Calculated properties

AMSET without the carriers' screening of phonons (r2SCAN's bands fitted to HSE06's, with spin-orbit coupling) run on Rh5S8Tl in C2/m, no. 12, temperature: 600, bands: hse06, carriers: holes, doping: 19 finished: p-type carrier mobility at 600 K computed with AMSET = 8 cm2/V·s, hole drift mobility along the second-best axis at T = 600 K from AMSET = 6 cm2/V·s, ratio of POP to total scattering rate for holes in the pristine crystal at T = 600 K = 97 %, intrinsic hole–polar-phonon scattering rate at 600 K = 205.6 per ps, μ_h (p = 10¹⁹ cm⁻³, 600 K, AMSET) = 8 cm2/V·s, σ (p = 10¹⁹ cm⁻³, 600 K, AMSET) = 12 S/cm
AMSET without the carriers' screening of phonons (r2SCAN's bands fitted to HSE06's, with spin-orbit coupling) run on N2SrTh in R-3m, no. 166, temperature: 600, bands: hse06, carriers: holes, doping: 19 finished: p-type carrier mobility at 600 K computed with AMSET = 9 cm2/V·s, hole drift mobility along the second-best axis at T = 600 K from AMSET = 11 cm2/V·s, ratio of POP to total scattering rate for holes in the pristine crystal at T = 600 K = 98 %, intrinsic hole–polar-phonon scattering rate at 600 K = 232.1 per ps, μ_h (p = 10¹⁹ cm⁻³, 600 K, AMSET) = 9 cm2/V·s, σ (p = 10¹⁹ cm⁻³, 600 K, AMSET) = 14 S/cm
AMSET without the carriers' screening of phonons (r2SCAN's bands fitted to HSE06's, with spin-orbit coupling) run on CuO4Tc in Cmcm, no. 63, temperature: 600, bands: hse06, carriers: holes, doping: 19 finished: p-type carrier mobility at 600 K computed with AMSET = 3 cm2/V·s, hole drift mobility along the second-best axis at T = 600 K from AMSET = 3 cm2/V·s, ratio of POP to total scattering rate for holes in the pristine crystal at T = 600 K = 96 %, intrinsic hole–polar-phonon scattering rate at 600 K = 213.2 per ps, μ_h (p = 10¹⁹ cm⁻³, 600 K, AMSET) = 3 cm2/V·s, σ (p = 10¹⁹ cm⁻³, 600 K, AMSET) = 4 S/cm
AMSET without the carriers' screening of phonons (r2SCAN's bands fitted to HSE06's, with spin-orbit coupling) run on BiCaTe4 in P-3m1, no. 164, temperature: 600, bands: hse06, carriers: holes, doping: 19 finished: p-type carrier mobility at 600 K computed with AMSET = 3 cm2/V·s, hole drift mobility along the second-best axis at T = 600 K from AMSET = 4 cm2/V·s, ratio of POP to total scattering rate for holes in the pristine crystal at T = 600 K = 78 %, intrinsic hole–polar-phonon scattering rate at 600 K = 275.6 per ps, μ_h (p = 10¹⁹ cm⁻³, 600 K, AMSET) = 3 cm2/V·s, σ (p = 10¹⁹ cm⁻³, 600 K, AMSET) = 5 S/cm
AMSET without the carriers' screening of phonons (r2SCAN's bands fitted to HSE06's, with spin-orbit coupling) run on Cu2GeTe4Zn in Pc, no. 7, temperature: 600, bands: hse06, carriers: holes, doping: 19 finished: p-type carrier mobility at 600 K computed with AMSET = 146 cm2/V·s, hole drift mobility along the second-best axis at T = 600 K from AMSET = 162 cm2/V·s, ratio of POP to total scattering rate for holes in the pristine crystal at T = 600 K = 87 %, intrinsic hole–polar-phonon scattering rate at 600 K = 21.6 per ps, μ_h (p = 10¹⁹ cm⁻³, 600 K, AMSET) = 96 cm2/V·s, σ (p = 10¹⁹ cm⁻³, 600 K, AMSET) = 155 S/cm